DFT-PBE predicts that tetragonal EuSrSe2 (space group No. 123) has a magnetic moment of 1.75 μB per atom. PBE+U predicts that monoclinic Na4Eu2GeAs4 (space group No. 9) has a magnetic moment of 0.64 μB per atom. DFT-PBEsol predicts that orthorhombic MgNiF4 (space group No. 65) has a magnetic moment of 0.33 μB per atom. DFT-PBE gives CdMnSe2 (space group R-3m) (-1.5% uniaxial strain along [0001]) a magnetic moment of 0.00 μB per atom. Experimentally, unstrained CoPd (Fm-3m) has a saturation moment per atom of 1.16 μB (extrapolated to 0 K and infinite field, magnetic induction). revTPSS predicts that rhombohedral CoPd (space group No. 166) (+2.25% [0001] uniaxial strain, lateral dimensions fixed) has a magnetic moment of 1.10 μB per atom. r2SCAN+rVV10 gives tetragonal Bi2Mn2O3Se2 (space group No. 139) (+3% [100] uniaxial strain) (remark: not the ground state) a magnetic moment of 1.11 μB per atom. DFT-r2SCAN gives Ni2AlFe (space group P4/mmm) a magnetic moment of 0.97 μB per atom. DFT-PBEsol predicts that orthorhombic Ni5Co3Al8 (space group No. 47) (with the lattice vectors of Ru5Co3Al8) has a magnetic moment of 0.09 μB per atom.